Calculated properties

When the dissociation of adsorbed AlH(CH3)2 into adsorbed Al(CH3)2 and H on Al/Rh-terminated RhAl(110) with 15.8 preadsorbed Al atoms per nm² (surface cell area 1.01 nm²) is calculated with rev-vdW-DF2 (remark: the surface itself rearranges), the Al-H distance in the transition state (breaking bond) is 2.94 Å, the magnitude of the transition state's imaginary frequency (rigid slab) is 38 cm-1 and the zero-point correction to the forward barrier is -0.05 eV. We ran B3LYP-D4/C-PCM on the second intermediate in the aqueous cleavage of the Ge-Ge bond of Ge(OH)-Ge at a corner of a ten-atom cage cut from germanium and capped with H, as on a (111) face (a cluster model of germanium) by HF (3 further explicit waters, etchant at 1 mol/L, associative path; at this point: with the bond broken and a new group on the center) and found that its Ge-Ge distance (bond to the leaving group) is 3.760 Å, its Ge-F distance (new bond) is 1.876 Å and its angle between the new bond and the bond to the leaving group is 168 degrees. When a vacant O site neighboring Ge incorporated on the Zr sublattice (VO–GeZr) in monoclinic zirconium dioxide (charge -1, spin 1/2, on the O site with 3 Zr at a mean 2.09 Å, about C1 symmetry, nucleus: Ge with 2 O at 1.88 to 1.93 Å, part of the defect and with the most spin) is calculated with DD-PBE0 on HSE06 geometries (remark: the isotropic part lacks core polarization), the isotropic ⁷³Ge hyperfine coupling a is -247 MHz and the axial ⁷³Ge hyperfine coupling b (A∥ = a + 2b) is -23.1 MHz. When Ge-doped Σ5 (001) twist grain boundary in fcc Ir (most stable site, solute coverage of 1 atom per 0.74 nm²) is calculated with DFT-r2SCAN, the shortest Ge-Ir distance from the solute is 2.43 Å, the Bader charge of the Ge solute is 0.67 e and the Voronoi volume of the Ge solute is 15.0 Å³.